Calculated properties

According to PBEsol on HSE06 geometries, a boron-on-nitrogen antisite defect in h-BN (space group No. 194) (at the measured lattice, charge +1, spin 1/2, about C1 symmetry, nucleus: B with 3 N at 1.44 to 1.47 Å, 4.14 Å from the atom with the most spin) (remark: the state is in doubt) has an isotropic component of the boron-11 hyperfine interaction of 7.38 MHz, a b(¹¹B) (A∥ = a + 2b) of 1.51 MHz, a ¹¹B quadrupolar coupling constant C_Q of 3.34 MHz and an atomic spin population (Voronoi partitioning) of 0.011 electrons.